Calculated properties

With HSE06 hybrid DFT, we obtain for interstitial Ti in zinc-blende GaAs [F-43m] (remark: a lower state may be missing; a further charge may be stable; this method missed its lab check) a highest stable charge of 2 e and a lowest stable charge of 0.00 e. With ωB97X-D3(BJ), we obtain for gaseous HfF3(NH2)⁻ (doublet, anion of: amidotrifluorohafnium) a zero-point energy of 0.803 eV, a lowest harmonic wavenumber of 76 cm-1 and a highest harmonic wavenumber of 3676 cm-1. Calculations on the aqueous cleavage of the Si-O bond of Si(OH)3-OSO2OH (a cluster model of SiO2 in sulfuric acid) by acid hydrolysis with H3O⁺ (1 M etchant, 3 more waters treated explicitly, associative channel) with PBE0-D3(BJ)/SMD//B3LYP-D4 (remark: this method missed its lab check; the change with temperature is unreliable; probably too high, as the hydronium must stay beside the bond) yield a log10 of the Eyring rate per bond in s⁻¹ (80 °C, 1 mol/L of etchant) of 6.9 and a log10 of the Eyring rate per bond in s⁻¹ (160 °C, 1 mol/L of etchant) of 6.0. With DFT (PBEsol), we obtain for RuSi [Pm-3m] (in tension along [100], other stresses relaxed) a true tensile stress (at 1% tensile strain) of 4.52 GPa, a true tensile stress (at 2.5% tensile strain) of 10.8 GPa, a true tensile stress (at 5% tensile strain) of 20.1 GPa and a true tensile stress (at 7.5% tensile strain) of 26.1 GPa. Calculations on Cl<sub>O</sub>-H<sub>i</sub> in alpha-Al<sub>2</sub>O<sub>3</sub> (charge +1, spin 1/2, about C1 symmetry, nucleus: O with 4 Al at 1.87 to 1.99 Å and 1 H at 2.00 Å, 2.0 Å from the atom with the most spin) with r2SCAN on HSE06 geometries (remark: this charge is never the stable one) yield a quadrupole coupling eQVzz/h of ¹⁷O of 2.12 MHz and a net spin on the atom (in its Voronoi cell) of 0.059 electrons. With rev-vdW-DF2 with HSE06 band edges, we obtain for interstitial Ti in 2H-MoS2 [P63/mmc] (with the pure elements as reservoirs) (remark: a lower state may be missing; not checked against measurements) a formation energy with Fermi level in mid gap of 0.89 eV and a most stable charge with Fermi level in mid gap of 2 e. With r2SCAN meta-GGA, we obtain for an O atom (bonded to 1 In, 1 Ga and 1 Zn; 3.26 Å from the defect) at an O vacancy (charge +2; the missing O was bonded to 1 In, 1 Ga and 1 Zn; nearest metals Ga at 2.1 Å, In at 2.4 Å, Zn at 2.4 Å, Zn at 2.8 Å and In at 3.2 Å) in amorphous InGaZnO4 of low density (5.24 g/cm³) (remark: such values missed their lab check; a learned potential made the glass) a quadrupole coupling C_Q of ¹⁷O of 2.96 MHz and a field-gradient asymmetry η of 0.89. Calculations on an O atom (bonded to 2 Si at 1.61 Å with an angle of 149°; 3.2 Å from the defect's centre; 0.8 Å into the amorphous SiO2 from the interface) at a Si dangling bond (backed by two Si and one Ge, a model of the Pb1 centre) (charge 0; spin moment 1 μB; 1.0 Å into the Si0.75Ge0.25 from the interface) in a stack of SiO2 on Si0.75Ge0.25(001) strained to Si with PBEsol ΔSCF on HSE06 geometries (remark: atoms' shifts narrowly missed their lab check; one small model of the interface; the alloy is an ordered stand-in) yield an initial-state part of the O 1s shift (relative to the same atom without the defect) of -0.04 eV and a final-state (screening) part of the O 1s shift (relative to the same atom without the defect) of -0.04 eV. Calculations on one H2O molecule in amorphous organosilicate dielectric (SiCOH) averaging 0.67 methyl groups per silicon atom (simulated as Si<sub>27</sub>C<sub>18</sub>O<sub>45</sub>H<sub>54</sub>) (in the limiting constriction of one cell, whose centre lies 2.19 Å from the nearest atom of the undistorted network, shortest contact 2.23 Å for H···H) with rev-vdW-DF2 on r2SCAN+rVV10 geometries (remark: not checked against measurements; the glass is a bond-switching model; a lower path may be missing; the top is approximate, as no saddle converged) yield a barrier to permeation (highest point of the easiest path through the glass, relative to the free gas) of -0.20 eV and a barrier to diffusion (highest point of the easiest path through the glass, relative to the lowest site) of 0.23 eV. With r2SCAN+rVV10, we obtain for the WSi<sub>2</sub>(110)/wz-AlN(0001)/WSi<sub>2</sub>(110) stack in short circuit (8 cation planes thick, tetragonal WSi2 strained to fit the film, abrupt single-domain model, at the interface that the polarization points away from) (remark: not checked against measurements; an electrode reconstructed) a distance from the film's outermost cations to the electrode's first plane of 2.70 Å, a buckling of the electrode's first plane of 1.18 Å, a Bader charge of the nearer half of the electrode of 5.11 e/nm², a mean Bader charge of the film's outermost N of -2.27 e and a greatest height of the film's N beyond its outermost cations of 0.76 Å. With r2SCAN+rVV10, we obtain for the band of the bend of OH bonded to Si (one mode per cell) at the reacting site after the step O-H* + InMe3 → O-InMe2* + CH4 on hydroxylated (101) face of α-cristobalite SiO<sub>2</sub> with 4.9 OH nm⁻² present as single silanols (computational cell 1.6 nm² in area) (remark: such values missed their lab check in r2SCAN+rVV10; the product may have lower forms) a harmonic wavenumber of 1059 cm-1 and a harmonic wavenumber with D in place of H of 797 cm-1. With LAK on r2SCAN+rVV10 geometries, we obtain for Nb-doped 2H-MoTe<sub>2</sub> (P63/mmc) with 3.12% of Mo sites substituted (4.1×10²⁰ cm⁻³) (periodically doped bulk layered solid, neutral dopants, cell held at the pristine r2SCAN+rVV10 size and shape, no spin-orbit interaction) (remark: the same calculation in HSE06 missed its lab check) a calculated change in the band gap on doping (between the host-like band edges) of -0.020 eV. With r2SCAN+rVV10, we obtain for polar orthorhombic (Pca21) Hf<sub>0.5</sub>Zr<sub>0.5</sub>O<sub>2</sub> with Ce on 12.5% of the cation sites ((001) film, biaxial strain ε = 0%, one quasi-random cation arrangement in a Hf<sub>14</sub>Zr<sub>14</sub>Ce<sub>4</sub>O<sub>64</sub> cell) an effective coordination number of O of 3.4 and a mean bond length of O of 2.153 Å. Calculations on the reaction AsH3(g) → AsH2* + H* (dissociative adsorption; AsH2 goes to the Si atom and H to the Sn atom) at the two atoms of one dimer (bare Si and bare Sn) on clean Si(001)-(2×1) (slab model with a 2.36 nm² lateral cell) with r2SCAN+rVV10 yield a zero-point correction to the activation barrier (from the adsorbed state) of -0.09 eV, a zero-point correction to the transition-state energy (relative to the separated reactants) of -0.02 eV, a zero-point correction to the adsorption energy before reaction of 0.06 eV and a zero-point correction to the reaction energy (from the separated reactants to the product) of 0.03 eV. With PBEsol ΔSCF on r2SCAN+rVV10 geometries, we obtain for a C atom (bonded to 2 H, O and C; C-O 1.50 Å, C-C 1.50 Å) of intact adsorbed Si(OEt)4 on bare Si(100) p(2×2) surface with tilted dimers (surface coverage 0.85 nm⁻²) (remark: not checked against measurements; at best metastable, as a reacted form is lower; less sure, as electrons probably drifted into a level that the hole pulls down) a core-level C 1s binding-energy shift (relative to C bonded to 2 H, O and C in gaseous Si(OEt)4) of -0.15 eV. With r2SCAN+rVV10, we obtain for single-atom V on a suspended graphene sheet with a 4N-substituted divacancy rim (remark: this method missed its lab check) a binding energy (at its deepest site, against the free atom, positive if bound) of 7.94 eV, an energy relative to the free atom (at the transition state for passing through) of -7.82 eV, an energy relative to bulk V (at its deepest site) of -3.03 eV, an energy relative to bulk V (at the transition state for passing through) of -2.91 eV, an energy relative to an adatom on the pristine sheet (at its deepest site) of -6.86 eV and an energy relative to an adatom on the pristine sheet (at the transition state for passing through) of -6.74 eV. Calculations on an In<sub>As</sub> center in monoclinic As<sub>2</sub>Se<sub>3</sub> [P2<sub>1</sub>/c] (site 4e (3 × Se, mean bond length 2.42 Å)) with r2SCAN+rVV10 with HSE06 band edges (remark: a lower state may be missing; a charge may not be stable) yield a zero phonon line (hole capture at charge -1) of 1.73 eV, a relaxation energy (hole capture at charge -1) of 0.47 eV, a mean phonon energy (hole capture at charge -1) of 13 meV, a lower bound on the Huang Rhys factor (hole capture at charge -1) of 36.2, a classical barrier to nonradiative capture (hole capture at charge -1) of 0.86 eV and an emission width at 300 K (hole capture at charge -1) of 0.37 eV. Calculations on bis(ethylcyclopentadienyl)ruthenium adsorbed on a full inhibitor layer of trichloro(propyl)silane (bound by Si(nPr)Cl3 → SiC3H7Cl* + 2 Cl*; 1.3 per nm²) on Ru (0001), bare (10 Pa gas pressure, 1.57 nm² cell) with transition-state theory on rev-vdW-DF2//r2SCAN+rVV10 (remark: not checked against measurements; with estimated vibrations) yield a log10 of the equilibrium fractional coverage by the intact molecule, ignoring reactions (250 °C) of 0.0. With DFT (PBEsol), we obtain for diffusion of the Mo vacancy along the coincidence interface of tetragonal MoSi2(110) with Ta-terminated WC-type TaN(0001) (4:9 coincidence cell, rotation angle 0.1°, TaN strained by 2.8% and 2.5%) (remark: the same calculation in r2SCAN missed its lab check; an idealized interface) a migration barrier (along [-111]) of 3.70 eV, a migration barrier (in the plane, perpendicular to [-111]) of 3.70 eV, a migration barrier in the easiest direction minus the bulk's of -1.92 eV and a migration barrier in the easiest direction minus the bulk's, plus the segregation energy of -4.04 eV. With RPBE, we obtain for W [Im-3m] (uniaxial strain ⊥ (110), zero transverse strain) (remark: not checked against measurements; in r2SCAN an instability sets in before the peak) an ideal strength in uniaxial strain (first peak of the true stress) of 50.0 GPa and an engineering tensile strain at the peak stress of 27 %. Calculations on substitutional Tc on the Ga site in beta-Ga₂O₃ [C2/m] (ground-state structure at each charge state q) with DD-r2SCAN (remark: the supercell may bias an open shell's anisotropy; not checked against measurements) yield a slope of the formation energy with tensile biaxial strain in the (001) plane (charge +1, Fermi level at the valence band top) of -58 meV/% and a slope of the formation energy with tensile strain under uniaxial stress along [100] (charge +1, Fermi level at the valence band top) of -6 meV/%. With RPBE, we obtain for NaPb3 [Pm-3m] a lattice constant a of 5.022 Å. As measured, it has a = 4.88 Å (fcc). Calculations on the reaction AlI2* + F* + HI(g) → AlI3* + HF(g) at the added Al atom (originally bonded to 5 F) on α-AlF<sub>3</sub>(01-12) plus one AlF<sub>3</sub> unit (periodic surface cell, 1.92 nm² in area) with rev-vdW-DF2//r2SCAN+rVV10 (remark: not checked against measurements; a state may be metastable) yield a reaction energy of the ligand's uptake of 0.56 eV. With PBEsol ΔSCF on r2SCAN+rVV10 geometries, we obtain for a surface Si atom (bonded to H, 4 Ni and Si; 0.1 Å above the adsorbate-free surface's top heavy atom) beside reacted SiH3 (split into SiH2 (on Ni and Si) and H (on Si)) on bare, unpassivated NiSi(010) (space group No. 62, Pnma setting, b shortest) (surface coverage 0.89 nm⁻²) (remark: its lab check passed, but had no case like this; the thin slab distorts; the surface is metastable, as it has a lower form; other products may be lower) a core-level Si 2p3/2 binding energy (from the Fermi level, calibrated to one measured line) of 99.29 eV and a core-level Si 2p3/2 binding-energy shift (relative to the substrate's own line) of -0.48 eV.